Computed values

[r²SCAN+rVV10] Cd₃SiO₅ in P4/nmm: electrons' distance to the next band at their edge = 3.41 eV, holes' least distance to the next band, among the states near their edge = 0.00 eV, hole mass in the lightest direction = 1.32 mₑ, hole mass in the heaviest direction = 2.98 mₑ, distance from the holes' edge to the other spin's = 0.00 eV, holes' distance to the next band at their edge = 0.00 eV
[r2SCAN] CuKO in I4/mmm, neutral v_O, in the oxygen-rich limit: defect formation energy = 4.33 eV